DFT results

Formula & Symmetry & System & Method & Remark & Hole mass (harmonic mean over directions) [m_e] \\
\hline
Cd$_{2}$GeSiN$_{4}$ & #121 & under biaxial strain of +3% in the (001) plane & MS-B86bl & - & 1.682 \\
Li$_{2}$CdTe$_{2}$ & #11 & under 1.5 GPa & r²SCAN+rVV10 & - & 0.416 \\
SrB$_{2}$PtO$_{6}$ & #148 & - & TASK & - & 2.296 \\
NaBaLaBr$_{6}$ & #143 & under biaxial strain of -1% in the (0001) plane & r²SCAN & doubtful & 0.895 \\